| formula | symmetry | system | method | net magnetic moment μ [Bohr magnetons per atom] |
|---|---|---|---|---|
| Mn2CoBi3S6 | No. 12 | - | optB86b-vdW | 0.33 |
| FePd3Cu | No. 63 | - | LDA+SOC | 0.78 |
| MnFeAu8Zn6 | I4/mmm | - | WC | 0.44 |
| Fe2Pd8Au | No. 12 | (110) face, 11.2 Å thick film | HSE12 | 0.85 |